[PBEsol+DMFT at 600 K] rhombohedral CoSc₂RuO₆ (R3, no. 146), double counting: following, kelvin: 600: magnetic-ion contribution to the states at the poorer edge of that gap = 72 %
[r2SCAN+U+rVV10] monoclinic Bi₂MnGaO₆ (Pc, no. 7): theoretical energy gap = 0.83 eV
[r²SCAN] hexagonal Eu₂Ga₃Ge (P6̄m2, no. 187): bulk modulus K = 54 GPa
[HSE06] monoclinic SbTeI (C2/m, no. 12): theoretical energy gap = 1.21 eV; vs expt.: SbTeI (phase not stated): optical gap 1.25 eV (along c, light polarised E parallel to c)
[r²SCAN] CuPN2 (I-42d): formation energy from the elements = -0.23 eV atom⁻¹
[r²SCAN] tetragonal NbMn₄Al₈ (I4/mmm, no. 139): theoretical energy gap = 0.00 eV
[r²SCAN] hexagonal SrMnOS (P6₃mc, no. 186): largest local moment = 3.68 μ_B, net magnetization = 0.00 T, min(E_non-FM) − EFM = -97 meV per magnetic atom
[PBE] β-Zr₂N₂S: elastic shear modulus = 71.2 GPa, Young's modulus = 186 GPa